Simulation summary

At the GFN1-xTB (tight binding) level, ordered In0.4Ga0.2Al0.4P (Cm, monoclinic) shows an energy of mixing from Ga3Al2P5 and In3Al2P5 in the Cm structure of -67.48 meV/atom.